Calculated properties

compound & symmetry & method & first-neighbor distance r(Os–O) [Å] & first-neighbor distance r(Yb–O) [Å] & first-neighbor distance r(Ba–O) [Å] \\
\hline
Ba$_{2}$YbOsO$_{6}$ & #225 & r2SCAN & 1.96 & 2.20 & 2.94 \\